Computed values

With hybrid DFT (HSE06), we obtain for Al$_6$S$_7$ (space group P2$_1$/m) (remark: doubtful: the step to a band edge, which was taken from another method's bands, may not hold here) a theoretical band gap E$_g$ of 0.49 eV.

With PBE+D3(BJ), we obtain for Cs$_2$Te$_3$ (space group Cmc2$_1$) a hole effective mass (harmonic mean over directions) of 1.042 m_e.

Calculations on Ta$_2$NbCN$_2$ (space group Pm) with WC (remark: doubtful: it includes the strain energy of another functional's geometry) yield a formation enthalpy of -1.15 eV/atom.

Calculations on In$_4$C$_2$Ge (space group R3m) with rev-vdW-DF2 yield a formation enthalpy of 0.80 eV/atom.